RPBE//r2SCAN+rVV10 gives a neutral Te atom on P's site in clean InP (110) (slab model with a 1.47 nm² lateral cell) (remark: r2SCAN+rVV10 missed its lab check; may include the trapping of the dopant's carrier) a surface segregation energy from the 6th atomic layer, negative if favorable of -1.28 eV, a ΔE$_{seg}$(L6→L2), negative for favourable segregation of -0.58 eV, a segregation energy from the 6th to the 3rd atomic layer, negative if favorable of -0.46 eV and a segregation energy from layer 6 to layer 4, negative if favorable of -0.23 eV. RPBE//r2SCAN+rVV10 predicts that a neutral Sb atom on N's site in clean GaN (10$\bar{1}$0) (slab model with a 1.32 nm² lateral cell) (remark: r2SCAN+rVV10 missed its lab check) has a surface segregation energy from the 6th atomic layer, negative if favorable of -5.58 eV and a segregation energy from layer 6 to layer 4, negative if favorable of -0.23 eV. r2SCAN+rVV10 predicts that a neutral Zn atom on Ga's site in clean GaSb (110) (slab model with a 1.58 nm² lateral cell) (remark: this method missed its lab check) has a surface segregation energy from the 6th atomic layer, negative if favorable of 0.01 eV, a ΔE$_{seg}$(L6→L2), negative for favourable segregation of 0.03 eV, a segregation energy from the 6th to the 3rd atomic layer, negative if favorable of 0.00 eV and a segregation energy from layer 6 to layer 4, negative if favorable of -0.01 eV. rev-vdW-DF2//r2SCAN+rVV10 predicts that a neutral S atom on Si's site in (110) face of silicon capped with chlorine atoms (slab model with a 1.25 nm² lateral cell) (remark: r2SCAN+rVV10 missed its lab check; includes a rearrangement of the surface; includes the strain of a crowded layer; other bonds change too; the dopant has lost some of that site's bonds) has a surface segregation energy from the 6th atomic layer, negative if favorable of -0.51 eV. r2SCAN+rVV10 gives a neutral Ga atom on In's site in clean InSb(110) (1.80 nm² cell) (remark: this method missed its lab check) a surface segregation energy from the 6th atomic layer, negative if favorable of 0.06 eV, a ΔE$_{seg}$(L6→L2), negative for favourable segregation of 0.00 eV, a segregation energy from the 6th to the 3rd atomic layer, negative if favorable of -0.01 eV and a segregation energy from layer 6 to layer 4, negative if favorable of 0.00 eV. RPBE//r2SCAN+rVV10 gives a neutral In atom on Al's site in clean AlSb (110) (slab model with a 1.61 nm² lateral cell) (remark: r2SCAN+rVV10 missed its lab check) a surface segregation energy from the 6th atomic layer, negative if favorable of -0.38 eV, a ΔE$_{seg}$(L6→L2), negative for favourable segregation of -0.08 eV, a segregation energy from the 6th to the 3rd atomic layer, negative if favorable of -0.01 eV and a segregation energy from layer 6 to layer 4, negative if favorable of -0.01 eV. r2SCAN+rVV10 gives a neutral Cd atom on In's site in clean InAs (110) (slab model with a 1.57 nm² lateral cell) (remark: this method missed its lab check) a surface segregation energy from the 6th atomic layer, negative if favorable of -0.20 eV, a ΔE$_{seg}$(L6→L2), negative for favourable segregation of 0.01 eV, a segregation energy from the 6th to the 3rd atomic layer, negative if favorable of -0.01 eV and a segregation energy from layer 6 to layer 4, negative if favorable of -0.01 eV.